DFT results

When the (131) surface of CrB-type VB in Cmcm is calculated with r²SCAN+rVV10, the E_surf is 4.25 J m⁻².
When a (001)-oriented surface of CuRb2HS2 in #11 (another cut) is calculated with r²SCAN+rVV10, the E_surf is 0.18 J m⁻².
When a (0001)-oriented surface of TaHgS2 in #187 is calculated with GGA-PBE, the E_surf is 0.04 J m⁻².
When a (10-12)-oriented surface of 1H-AlCaSi in #187 is calculated with GGA-PBE, the E_surf is 0.90 J m⁻².
When a (11-22)-oriented surface of ordered Cs0.5Li1.5Pt3 in #175 is calculated with r2SCAN meta-GGA, the E_surf is 0.92 J m⁻².
We ran r²SCAN+rVV10 on a (10-13)-oriented surface of CuBaGe in #194 and found that its E_surf is 0.93 J m⁻².
When the (001) surface of CaRuP in P4/nmm is calculated with r²SCAN+rVV10, the E_surf is 0.56 J m⁻².
When a (001)-oriented surface of Th4BaN5 in #129 is calculated with r²SCAN+rVV10, the E_surf is 0.24 J m⁻².
We ran r2SCAN meta-GGA on a (211)-oriented surface of AlTaOs2 in #225 and found that its E_surf is 3.53 J m⁻².
When a (110)-oriented surface of InAu2Lu in #225 is calculated with r2SCAN meta-GGA, the E_surf is 1.05 J m⁻².
We ran r2SCAN meta-GGA on the (10-13) surface of LaAlSi2 in P-3m1 and found that its E_surf is 0.92 J m⁻².
We ran r2SCAN meta-GGA on the (112) surface of Er2Pt in Pnma and found that its E_surf is 1.27 J m⁻².
We ran r2SCAN meta-GGA on a (10-10)-oriented surface of Ga3W2Zr3B in #193 and found that its E_surf is 1.97 J m⁻².
When a (331)-oriented surface of In2PtLi in #225 is calculated with r2SCAN meta-GGA, the E_surf is 0.82 J m⁻².
We ran r2SCAN meta-GGA on a (001)-oriented surface of NiRaSi in #62 (no spin) and found that its E_surf is 0.54 J m⁻².
When the (10-12) surface of BaRh2 in P6/mmm is calculated with GGA-PBE, the E_surf is 0.89 J m⁻².